Bi<sub>2</sub>GaZr<sub>3</sub>Hf<sub>3</sub> [No. 189]
functional: HSE06 hybrid DFT
elastic Debye temperature: 286.0 K

Sr2Au [Pnnm], (001) surface, 11.2 Å film
functional: BLYP
density of states within about 0.2 eV of the Fermi level: 0.610 states/eV per atom

K2Na3AuO4 [C2/m], neutral K interstitial, 30-atom cell
functional: r²SCAN+D3(BJ)-ATM
net spin moment of the cell: 1 μB
largest spin moment on one atom: 0.418 μB

ZrSnS2Te2 [P-3m1], neutral S-on-Sn antisite, 24-atom cell, from the pure elements
functional: r²SCAN+D3(BJ)
formation energy: 1.11 eV